GGA-PBEsol predicts that the band of the C-C stretch of CH bonded to two C (mixed with the skeletal bend at CH bonded to two C; bend of CH bonded to two C; the 4th highest in wavenumber of 4 such; one mode per cell) at the reacting site after the step O-H* + SiPh(OMe)3 → O-SiPh(OMe)2* + MeOH on amorphous SiO2 surface carrying 4.1 × 10¹⁴ OH/cm² (cell covering 1.5 square nanometres) (remark: one small patch, and a learned potential made the glass; the product may have lower forms) has a d_avg of the bonds involved in the stretching mode of 1.395 Å.
GGA-PBEsol gives the band of the symmetric C-H stretch of CH3 bonded to N (3 modes per cell) at the reacting site after the step Si-H* + Hf(NEtMe)4 → Si-Hf(NEtMe)3* + HNEtMe on (111) face of silicon with one hydrogen atom chemisorbed on each outermost atom (cell covering 1.2 square nanometres) (remark: the product may have lower forms) a d_avg of the bonds involved in the stretching mode of 1.112 Å.